Calculated properties

| compound | symmetry | system | theory | result |
|---|---|---|---|---|
| PbHg2Te3 | P-3m1 | - | r²SCAN | density of states within about 0.2 eV of the Fermi energy 0.296 states/eV per atom |
| Fe₂NiPtGe₈ | #71 | - | SevenNet-l3i5 (machine-learned potential) | mean atomic volume 18.2 Å³/atom |
| CdSnO₂ | #31 | - | r²SCAN | unit-cell parameter a 3.276 Å; b 11.61 Å; cell length c 3.358 Å; crystallographic density Dx 6.840 g/cm^3; mean nearest-neighbour distance 2.252 Å |
| indium pyrosilicate | #12 | - | HSE | calculated direct band gap 4.811 eV |
| Li2TeS4 | I-42m | - | r2SCAN+rVV10 | conduction-band effective mass 1.26 m₀ |
| Li₂ZnSiSe₂Te₂ | #5 | - | PBEsol+U | calculated direct band gap 1.382 eV |
| tricarbon disulfide | #64 | [100], [010] shear strain component = +4.5% | HSE06+D3 | calculated energy gap 2.86 eV |
| ZrCrSb | #62 | +1.6% [010] uniaxial strain, lateral dimensions fixed | r2SCAN+rVV10 | calculated energy gap 0.00 eV |